Computed values

Ta2MoAsP2 [Amm2]
functional: PBEsol
lowest zone-center optical phonon frequency (negative if imaginary): 142.5 cm-1
electron-phonon coupling constant λ: 0.251
electron mean free path at 300 K: 7.885 nm